We ran PBEsol on Nb3Hg (Pm-3n) and found that its mean atomic volume is 17.9 Å³ per atom.
We ran r2SCAN on C1 Mo2 N1 Ru1 Ti1 (Pmm2) (2 + 2 superlattice) and found that its crystallographic density D_x is 8.537 g cm⁻³, its mean nearest-neighbor separation is 2.064 angstrom, its length of lattice vector a is 4.233 angstrom, its b lattice parameter is 4.245 angstrom, its lattice parameter c is 7.941 angstrom and its average distance from N to its 6 nearest neighbors is 2.111 angstrom.
When Bi2ScAlO6 (R3m) (1 + 1 superlattice) is calculated with PBEsol, the mean atomic volume is 12.6 Å³ per atom.
We ran PBEsol on Al1 Cu2 O4 Sc1 (P-3m1) (1 + 1 superlattice) and found that its mean atomic volume is 11.2 Å³ per atom.
We ran r2SCAN on TiVGe2Si2 (F222) (1 + 1 superlattice) and found that its mean density of states in a window of roughly ±0.4 eV centred on E_F is 0.357 states/eV per atom.
We ran RPBE on Ni2 S1 Se1 (P-6m2) (1 + 1 superlattice) and found that its mean density of states in a window of roughly ±0.4 eV centred on E_F is 0.792 states/eV per atom.
We ran PBEsol+SOC on Mg2TeSe (P4/mmm) (1 + 1 superlattice) and found that its electron band mass is 0.24 m0.
We ran PBE on As1 Ge1 P1 Zn1 (P-4) (2 + 2 superlattice) and found that its mean atomic volume is 21.9 Å³ per atom.
When a nanosheet of cobalt(II) iodide (CoI2) (two layers, turned 180°, I over a deeper I) is calculated with LDA, the net magnetization is 0.34 μB per atom.
We ran r2SCAN on Ge2 Mg1 N4 Sn1 (Cm) and found that its mean atomic volume is 13.4 Å³ per atom.
We ran PBE on CsSnClIBr (P4/mmm) (2 + 2 superlattice) and found that its calculated energy band gap is 0.44 eV.
When PdAuSn4Bi4 (C2) (1 + 1 superlattice) is calculated with MACE-MPA-0 (machine-learned potential), the bulk elastic modulus is 26 GPa.